Calculated properties

Crystal & Space group & System & Theory & DOS within ~0.2 eV of EF [states/eV per atom] \\
\hline
orthorhombic AlGa2Au3(001) slab & Pmmn, orthorhombic & 10.5 Å thick & N12 & 0.265 \\